Formula, Symmetry, System, Functional, Remark, Principal ¹¹B hyperfine value (smallest in size) [MHz], Principal ¹¹B hyperfine value (middle in size) [MHz], Principal ¹¹B hyperfine value (largest in size) [MHz], Core-polarization part of the isotropic ¹¹B hyperfine coupling [MHz]
BN (boron nitride), #216, "oxygen substituting for nitrogen neighboring sulfur substituting for nitrogen, charge +1, spin 1/2, about Cs symmetry, nucleus: B with 4 N at 1.55 to 1.58 Å, 2.3 Å from the atom with the most spin, mean of 2 alike", HSE06 hybrid DFT, this charge is never the stable one; in a test radical the isotropic part was over 25% off the all-electron value, 11.5, 13.8, 15.0, -0.37